Relaxed structures from a DFT study of the aqueous equilibrium [Sn(OH)6]²⁻ + C6H8O7 ⇌ [Sn(C6H5O7)(OH)3]²⁻ + 3 H2O; ligand, in any protonation state: citrate

They can include metastable forms and fragments. Learned potentials proposed many of the starting structures.

A dissolved species (6 C, 8 H, 10 O and 1 Sn atoms, charge -2, singlet), relaxed in B3LYP-D4 in a continuum of water:
25
pbc="F F F"
Sn -1.221 -0.26 1.436
O -0.494 -0.497 -0.502
C 0.765 0.135 -0.66
C 1.889 -0.775 -0.131
C 1.805 -1.236 1.323
O 0.71 -1.09 1.994
O 2.805 -1.776 1.821
C 0.991 0.401 -2.161
C -0.136 1.148 -2.85
O 0.047 1.918 -3.782
O -1.359 0.89 -2.413
C 0.786 1.475 0.139
O -0.065 1.557 1.104
O 1.596 2.363 -0.143
H 2.868 -0.296 -0.276
H 1.891 -1.692 -0.743
H 1.931 0.938 -2.332
H 1.066 -0.576 -2.668
O -2.929 0.569 0.677
O -1.431 0.404 3.346
O -1.917 -2.163 1.653
H -1.272 0.263 -1.609
H -3.559 0.745 1.393
H -1.89 -0.268 3.874
H -2.875 -2.178 1.509

A dissolved species (6 C, 8 H, 10 O and 1 Sn atoms, charge -2, singlet), relaxed in B3LYP-D4 in a continuum of water:
25
pbc="F F F"
Sn -0.807 -1.073 1.226
O 0.466 -0.78 -0.308
C 0.223 0.475 -0.905
C -0.898 0.294 -1.952
C -2.215 -0.333 -1.467
O -2.32 -0.882 -0.29
O -3.178 -0.318 -2.245
C 1.539 0.956 -1.509
C 2.671 1.156 -0.484
O 3.797 1.465 -0.954
O 2.434 1.028 0.758
C -0.289 1.536 0.117
O -0.246 2.74 -0.153
O -0.822 1.072 1.2
H -1.151 1.246 -2.442
H -0.518 -0.378 -2.74
H 1.404 1.904 -2.051
H 1.878 0.216 -2.25
O -0.584 -3.075 1.172
O -1.986 -0.914 2.842
O 1.131 -0.702 2.343
H -0.991 -3.502 1.942
H -2.221 -1.792 3.181
H 1.636 -0.057 1.755
H 1.046 -0.28 3.214

A dissolved species (6 C, 10 H, 11 O and 1 Sn atoms, charge -2, singlet), relaxed in B3LYP-D4 in a continuum of water:
28
pbc="F F F"
Sn 1.833 1.13 -0.229
O 0.471 0.111 0.909
C -0.776 -0.195 0.344
C -1.841 0.706 1.046
C -3.317 0.364 0.937
O -3.808 0.013 -0.24
O -4.063 0.451 1.905
C -1.091 -1.682 0.599
C -0.014 -2.648 0.108
O 0.49 -2.425 -1.043
O 0.294 -3.619 0.837
C -0.787 0.14 -1.172
O 0.251 0.694 -1.665
O -1.82 -0.074 -1.843
H -1.727 1.742 0.684
H -1.595 0.708 2.115
H -1.242 -1.819 1.679
H -2.03 -1.968 0.098
O 1.058 2.952 0.262
O 3.219 0.898 1.242
O 2.556 -0.873 -1.052
O 2.981 1.933 -1.701
H -3.078 -0.062 -0.946
H 1.547 3.662 -0.181
H 4.008 1.424 1.042
H 3.243 -1.265 -0.487
H 1.788 -1.533 -1.065
H 3.452 1.234 -2.18

A dissolved species (6 C, 8 H, 10 O and 1 Sn atoms, charge -2, singlet), relaxed in B3LYP-D4 in a continuum of water:
25
pbc="F F F"
Sn -1.403 -0.315 -1.243
O -0.583 -0.012 0.647
C 0.803 0.273 0.566
C 1.023 1.761 0.238
C 0.384 2.309 -1.036
O -0.502 1.617 -1.674
O 0.724 3.439 -1.418
C 1.448 -0.048 1.929
C 1.171 -1.447 2.444
O 1.967 -2.077 3.126
O -0.019 -1.951 2.149
C 1.454 -0.592 -0.558
O 0.643 -1.032 -1.458
O 2.672 -0.796 -0.569
H 0.605 2.352 1.07
H 2.099 1.989 0.198
H 1.023 0.646 2.673
H 2.531 0.114 1.904
O -1.944 -2.255 -0.883
O -3.137 0.578 -0.652
O -1.693 -0.348 -3.256
H -0.495 -1.28 1.542
H -2.91 -2.326 -0.847
H -3.769 0.597 -1.387
H -2.092 -1.196 -3.506

A dissolved species with 12 outer waters (6 C, 32 H, 22 O and 1 Sn atoms, charge -2, singlet), relaxed in B3LYP-D4 in a continuum of water:
61
pbc="F F F"
Sn -0.835 -0.05 0.866
O 0.268 -0.724 -0.772
C 1.505 -0.023 -0.86
C 2.545 -0.624 0.107
C 2.121 -0.862 1.548
O 0.95 -0.536 1.962
O 2.944 -1.389 2.324
C 2.036 -0.152 -2.3
C 1.064 0.289 -3.373
O 1.416 0.837 -4.409
O -0.214 0.015 -3.153
C 1.259 1.474 -0.505
O 0.254 1.707 0.265
O 1.997 2.358 -0.952
H 3.449 0.004 0.128
H 2.859 -1.603 -0.286
H 2.975 0.397 -2.423
H 2.241 -1.219 -2.487
O -2.45 0.489 -0.268
O -1.451 0.944 2.548
O -1.536 -1.887 1.425
H -0.3 -0.371 -2.218
H -3.125 0.888 0.324
H -1.447 0.323 3.3
H -2.324 -2.116 0.892
O -3.654 -1.956 -0.58
H -3.303 -2.405 -1.363
H -3.277 -1.042 -0.621
O -1.208 -1.659 4.128
H -1.895 -2.04 4.695
H -1.476 -1.878 3.202
O 5.404 -2.243 1.418
H 5.847 -2.605 2.2
H 4.528 -1.931 1.749
O -2.284 2.764 -1.805
H -2.271 1.942 -1.255
H -2.35 2.439 -2.731
O -2.153 1.798 -4.446
H -1.438 2.432 -4.691
H -1.651 1.021 -4.137
O 0.072 4.137 -2.162
H -0.75 3.632 -1.935
H 0.791 3.652 -1.71
O 0.116 3.387 -4.826
H 0.646 2.568 -4.819
H 0.157 3.705 -3.889
O 1.323 -2.966 4.052
H 0.483 -2.469 4.169
H 1.914 -2.35 3.568
O -3.969 1.702 1.856
H -3.078 1.513 2.245
H -3.989 2.662 1.726
O 0.004 3.134 3.272
H -0.521 2.335 3.014
H -0.369 3.406 4.123
O 0.749 -3.469 -0.966
H 0.64 -3.757 -0.034
H 0.562 -2.505 -0.929
O 0.094 -4.044 1.704
H -0.525 -3.277 1.605
H 0.629 -3.8 2.49
